r2SCAN+SOC run on Cu3Sc4 (#166) finished: calculated band-gap energy = 0.00 eV
r²SCAN run on Ge3S2Se3Sn2 (#160) (remark: doubtful) finished: c-axis lattice parameter = 54.56 Å, longest Sn–neighbour distance in the first coordination sphere = 3.396 Å
GGA-PBEsol run on TaNb2C3 (P-6m2) finished: mass density = 9.835 g/cm^3, avg. NN distance r_NN = 2.255 Å, length of lattice vector a = 3.027 Å, c-axis lattice parameter = 17.14 Å, average of the 6 shortest interatomic distances from the Nb site = 2.259 Å
r²SCAN run on As6Ga5In3P2 (#160), shear strain of +1.2% between the [1-100] and [0001] directions finished: frequency of the lowest Γ-point optical mode (negative values denote imaginary frequencies) = 27.01 cm⁻¹
GGA-PBEsol run on Mg2P2Sr (#139) finished: elastic constant C13 = 23.69 GPa, elastic constant C33 = 81.82 GPa, elastic constant C44 = 1.88 GPa, Voigt-Reuss-Hill Poisson ratio ν_VRH = 0.365
BEEF-vdW run on S5SeTaV2 (#156) (remark: doubtful: it relaxed to a cell whose proportions differ from the given one's by over 8%) finished: volume per atom = 20.3 Å3/atom
r2SCAN-L run on Si3C (C2/m), +1.5% biaxial strain in the (001) plane, other dimensions held finished: DOS near E_F (about ±0.2 eV) = 0.241 states/eV per atom
r²SCAN run on AlGa2P2Sb (#8) (remark: without LO-TO splitting) finished: highest optical phonon frequency at Γ = 429 cm⁻¹
DD-PBE0 run on Br4Rb2Te (#139), constrained to the Rb2SeBr4 lattice finished: calculated direct band gap = 4.045 eV
HSE run on Nb8NiRu3 (#12) (remark: doubtful: the cell and its end members may not have kept one structure) finished: enthalpy of mixing ΔH_mix from the I4/mmm end members Nb2Ru and Nb2Ni = 53.77 meV atom⁻¹
r²SCAN run on zinc aluminum telluride (ZnAl2Te4) (#111) finished: directionally averaged lattice thermal conductivity κ_L at 300 K = 7.827 W/m-K, basal-plane (⊥ c) lattice thermal conductivity at T = 300 K = 8.607 W/m-K, lattice thermal conductivity parallel to c (300 K) = 6.266 W/m-K, directionally averaged lattice thermal conductivity at 300 K without isotope scattering = 8.161 W/m-K
LDA run on HgS2Te2Zn3 (#156) (remark: doubtful: it includes the strain energy of another functional's geometry) finished: ΔH_f = -0.42 eV per atom
GGA-PBEsol run on Al3PtY2 (#166) (remark: without LO-TO splitting) finished: highest optical phonon frequency at Γ = 377 cm⁻¹
GGA-PBEsol run on Br5NbRb2Se (#107) finished: bulk modulus = 14 GPa
HSE run on Au3BiSe4 (#121) finished: volume per atom = 27.6 Å3/atom
r²SCAN run on Al3Ga2InP6 (#25) (remark: without LO-TO splitting) finished: highest optical phonon frequency at Γ = 453 cm⁻¹